Computed values

r2SCAN meta-GGA gives a nearest-neighbor Sc(Ga)–Li(Ga) pair in alpha-GaN (net magnetization 2 μB (q = 0), 1 μB (q = -1)) (remark: the spin is unsure; such values missed their lab check) an effective phonon energy at charge 0, 0/-1 configuration coordinate of 25 meV, a structural relaxation energy of the q = -1 state from the atomic positions of the q = 0 state of 0.30 eV, a Huang-Rhys parameter for charge state -1, from the relaxed geometry of charge state 0 of 5.5, an effective phonon energy at charge -1, 0/-1 configuration coordinate of 40 meV and an emission FWHM at 0 K for electron capture in charge state 0 of 0.31 eV.
HSE06 hybrid DFT gives a nearest-neighbor Sn(In)–Li(Zn) pair in indium gallium zinc oxide InGaZnO4 [P2/m] (ordered-cation cell, In site, coordination number 6 (O), d_avg = 2.19 Å, M = 2 μB (q = +2), M = 1 μB (q = +1)) (remark: the pair isn't bound at some charges; one charge would lose its carrier to a band; such values missed their lab check) an effective phonon energy at charge +2, +2/+1 configuration coordinate of 27 meV, a structural relaxation energy of the q = +1 state from the atomic positions of the q = +2 state of 1.17 eV, a Huang-Rhys parameter for charge state +1, from the relaxed geometry of charge state +2 of 31, an effective phonon energy at charge +1, +2/+1 configuration coordinate of 33 meV and an emission FWHM at 0 K for electron capture in charge state +2 of 0.52 eV.